DFT results

## single adatom of Fe at a step of type A (square microfacet) on Cu(111)
r²SCAN+rVV10 results
minimum Cu distance at the step's foot: 2.42 Å
Bader charge at the step's foot: 0.39 e
unsigned Hirshfeld atomic spin moment at the foot of the step: 3.35 μB